First-principles data

At the optB88-vdW//rev-vdW-DF2 level, NH₃ on the Si/Ti-terminated C54 TiSi₂(131) surface (a < b < c setting) (remark: the same calculation in rev-vdW-DF2 missed its lab check on binding energies) shows a G_ads (harmonic), 10 Pa, 200 °C of -0.38 eV, a G_ads (harmonic), 10 Pa, 300 °C of -0.17 eV and a G_ads (harmonic), 10 Pa, 400 °C of 0.04 eV.

At the RPBE//rev-vdW-DF2 level, Al(CH₃)F₂ adsorbed on Al-terminated γ-TiAl(110) (remark: the same calculation in rev-vdW-DF2 missed its lab check on binding energies) shows a G_ads (harmonic), 10 Pa, 200 °C of 0.03 eV, a G_ads (harmonic), 10 Pa, 300 °C of 0.30 eV and a G_ads (harmonic), 10 Pa, 400 °C of 0.56 eV.

According to optB88-vdW//rev-vdW-DF2, SiBr₄ adspecies on the Si termination of tetragonal WSi₂(112) (remark: the same calculation in rev-vdW-DF2 missed its lab check on binding energies) has a G_ads (harmonic), 10 Pa, 200 °C of 0.63 eV, a G_ads (harmonic), 10 Pa, 300 °C of 0.88 eV and a G_ads (harmonic), 10 Pa, 400 °C of 1.13 eV.

According to r²SCAN+rVV10//rev-vdW-DF2, CF2O adsorbed on Rh(111) (remark: the same calculation in rev-vdW-DF2 missed its lab check on binding energies; the slab's lower magnetic state isn't used) has a G_ads (harmonic), 10 Pa, 200 °C of 0.39 eV, a G_ads (harmonic), 10 Pa, 300 °C of 0.65 eV and a G_ads (harmonic), 10 Pa, 400 °C of 0.91 eV.

According to optB88-vdW//rev-vdW-DF2, Mo(PF₃)₆ adspecies on the Si termination of tetragonal MoSi₂(112) (remark: the same calculation in rev-vdW-DF2 missed its lab check on binding energies) has a G_ads (harmonic), 10 Pa, 200 °C of 0.72 eV, a G_ads (harmonic), 10 Pa, 300 °C of 1.01 eV and a G_ads (harmonic), 10 Pa, 400 °C of 1.29 eV.

At the r²SCAN+rVV10//rev-vdW-DF2 level, SiF4 adsorbed on Ir(111) (remark: the same calculation in rev-vdW-DF2 missed its lab check on binding energies) shows a G_ads (harmonic), 10 Pa, 200 °C of 0.74 eV, a G_ads (harmonic), 10 Pa, 300 °C of 0.94 eV and a G_ads (harmonic), 10 Pa, 400 °C of 1.15 eV.

At the RPBE//rev-vdW-DF2 level, the WBr₄/W(110) adsorption system (remark: the same calculation in rev-vdW-DF2 missed its lab check on binding energies; some starts fell apart, so it may be short-lived) shows a G_ads (harmonic), 10 Pa, 200 °C of -2.17 eV, a G_ads (harmonic), 10 Pa, 300 °C of -1.88 eV and a G_ads (harmonic), 10 Pa, 400 °C of -1.59 eV.

At the RPBE//rev-vdW-DF2 level, the SiCl₂/Mo(110) adsorption system (remark: the same calculation in rev-vdW-DF2 missed its lab check on binding energies) shows a G_ads (harmonic), 10 Pa, 200 °C of -0.82 eV, a G_ads (harmonic), 10 Pa, 300 °C of -0.57 eV and a G_ads (harmonic), 10 Pa, 400 °C of -0.31 eV.

According to RPBE//rev-vdW-DF2, Al(N(CH₃)₂)2F adsorbed on the Al/Co-terminated CoAl(110) surface (remark: the same calculation in rev-vdW-DF2 missed its lab check on binding energies) has a G_ads (harmonic), 10 Pa, 200 °C of 0.49 eV, a G_ads (harmonic), 10 Pa, 300 °C of 0.81 eV and a G_ads (harmonic), 10 Pa, 400 °C of 1.12 eV.

According to optB88-vdW//rev-vdW-DF2, N₂* on Si-terminated TiSi(210) (cell axes b < c < a) (remark: the same calculation in rev-vdW-DF2 missed its lab check on binding energies) has a G_ads (harmonic), 10 Pa, 200 °C of 0.36 eV, a G_ads (harmonic), 10 Pa, 300 °C of 0.58 eV and a G_ads (harmonic), 10 Pa, 400 °C of 0.79 eV.

At the r²SCAN+rVV10//rev-vdW-DF2 level, I adatom on Si-terminated TaSi₂(10-12) (remark: the same calculation in rev-vdW-DF2 missed its lab check on binding energies; the surface itself rearranges) shows a G_ads (harmonic), 10 Pa, 200 °C of -1.79 eV, a G_ads (harmonic), 10 Pa, 300 °C of -1.58 eV and a G_ads (harmonic), 10 Pa, 400 °C of -1.37 eV.

According to r²SCAN+rVV10//rev-vdW-DF2, cyclo-[CH(SiCl₃)CHCHCHCH] on Si-terminated Mo₃Si(110) (remark: the same calculation in rev-vdW-DF2 missed its lab check on binding energies) has a G_ads (harmonic), 10 Pa, 200 °C of 0.59 eV, a G_ads (harmonic), 10 Pa, 300 °C of 0.89 eV and a G_ads (harmonic), 10 Pa, 400 °C of 1.17 eV.